{"compound": "BaPdGe3", "system": "(100) film, about 9 Å thick, with Ni for the outermost Pd", "method": "DFT (PBEsol)", "mean nearest-neighbour distance [Å]": 2.626, "separation of the outermost nuclei along the surface normal [Å]": 6.952, "first-neighbor distance from a substitutional site to the film's host atoms [Å]": 2.279}
{"compound": "Pd2Te3", "space_group": "R-3m", "system": "(11-20) surface, 8.2 Å film", "method": "r2SCAN meta-GGA", "mean nearest-neighbour distance [Å]": 2.616, "film thickness measured between the outermost atomic centers [Å]": 6.417, "min. internuclear distance [Å]": 2.570}